## a-Co-B (32 at.% B, balance Co)
r2SCAN meta-GGA results
remark: a learned potential made the glass
harmonic heat capacity (100 K): 0.216 J/(g K)
harmonic heat capacity (150 K): 0.320 J/(g K)
harmonic heat capacity (200 K): 0.390 J/(g K)
harmonic heat capacity (250 K): 0.437 J/(g K)
harmonic heat capacity (300 K): 0.469 J/(g K)
harmonic heat capacity (400 K): 0.508 J/(g K)

## non-crystalline SiB1.667C2.095 (mass density 2.629 g cm⁻³)
r²SCAN+rVV10 results
remark: a learned potential made the glass
harmonic heat capacity (100 K): 0.147 J/(g K)
harmonic heat capacity (150 K): 0.325 J/(g K)
harmonic heat capacity (200 K): 0.513 J/(g K)
harmonic heat capacity (250 K): 0.689 J/(g K)
harmonic heat capacity (300 K): 0.843 J/(g K)
harmonic heat capacity (400 K): 1.08 J/(g K)

## a-Fe-B-Si-Nb-Cu (14 at.% B, 4 at.% Si, 2 at.% Nb and 1 at.% Cu, balance Fe)
r2SCAN meta-GGA results
remark: a learned potential made the glass
harmonic heat capacity (100 K): 0.235 J/(g K)
harmonic heat capacity (150 K): 0.331 J/(g K)
harmonic heat capacity (200 K): 0.387 J/(g K)
harmonic heat capacity (250 K): 0.422 J/(g K)
harmonic heat capacity (300 K): 0.444 J/(g K)
harmonic heat capacity (400 K): 0.469 J/(g K)

## non-crystalline PTe9
r²SCAN+rVV10 results
remark: a learned potential made the glass
harmonic heat capacity (500 K): 0.209 J/(g K)
harmonic heat capacity (600 K): 0.210 J/(g K)

## non-crystalline silicon yttrium magnesium oxide (Y/(Si+Y+Mg) = 0.36, Mg/(Si+Y+Mg) = 0.09)
r²SCAN+rVV10 results
remark: a learned potential made the glass
harmonic heat capacity (100 K): 0.229 J/(g K)
harmonic heat capacity (150 K): 0.353 J/(g K)
harmonic heat capacity (200 K): 0.451 J/(g K)
harmonic heat capacity (250 K): 0.528 J/(g K)
harmonic heat capacity (300 K): 0.590 J/(g K)
harmonic heat capacity (400 K): 0.678 J/(g K)

## non-crystalline silicon aluminum tellurium oxide (Si0.1Al0.07Te0.83O1.965)
r²SCAN+rVV10 results
remark: a learned potential made the glass
harmonic heat capacity (100 K): 0.189 J/(g K)
harmonic heat capacity (150 K): 0.264 J/(g K)
harmonic heat capacity (200 K): 0.320 J/(g K)
harmonic heat capacity (250 K): 0.363 J/(g K)
harmonic heat capacity (300 K): 0.395 J/(g K)
harmonic heat capacity (400 K): 0.437 J/(g K)

## amorphous Si81B19 oxynitride with 68% N
r²SCAN+rVV10 results
remark: a learned potential made the glass
harmonic heat capacity (500 K): 0.999 J/(g K)
harmonic heat capacity (600 K): 1.08 J/(g K)

## non-crystalline SiBON (28.8 at.% Si, 9.1 at.% B, 43.4 at.% O and 18.6 at.% N)
r²SCAN+rVV10 results
remark: a learned potential made the glass
harmonic heat capacity (500 K): 1.01 J/(g K)
harmonic heat capacity (600 K): 1.09 J/(g K)